a-Al2O3 with F coverage of 7.2 nm⁻², surface Al atom (bonded to F and 4 O, and to O of the adsorbate; 1.7 Å below the adsorbate-free surface's top heavy atom) beside intact adsorbed iPrOH, coverage 0.90 per nm² by HSE06 ΔSCF on r2SCAN+rVV10 geometries (remark: its lab check passed, but had no case like this; one small patch, and a learned potential made the glass; the surface is metastable, as it has a lower form) => Al 2p3/2 binding energy shift relative to the substrate peak 0.64 eV